First-principles data

Within Boltzmann equation in PET-OMat, on a structure that the potential relaxed and DFT didn't, α-MnMoO4 (C2/m) (temperature: 300) (remark: without scattering by spins) is found to have a bb component of the lattice thermal conductivity tensor at 300 K (BTE with MLIP force constants) of 1.26 W/m·K and a lattice thermal conductivity along the c axis at 300 K (BTE, MLIP) of 1.35 W/m·K.